Computed values

We ran transition-state theory on optB88-vdW//r²SCAN+rVV10 (no better than guessing on published processes) on the initial uptake of HfCl4 after the inhibitor ethanol (100 Pa; a layer with a one-molecule gap in each cell wherever it stays) on bare Cu(111) versus amorphous TiO2 with 4.1 OH per nm² (precursor at 10 Pa) (remark: r2SCAN+rVV10 missed its lab check on sticking probabilities; first steps on ideal surfaces, not a film's selectivity; one patch of a glass that a learned potential made; the limits are for a further step that takes 1 s or no time; this approach missed its lab check on selectivity; uptake on TiO2 is rough) and found that its lower limit of log10 of the uptake rate on Cu(111) over that on TiO2 (150 °C) is -8.1, its lower limit of log10 of the uptake rate on Cu(111) over that on TiO2 (250 °C) is -9.6, its upper limit of log10 of the uptake rate on Cu(111) over that on TiO2 (150 °C) is 0.0 and its upper limit of log10 of the uptake rate on Cu(111) over that on TiO2 (250 °C) is 0.0.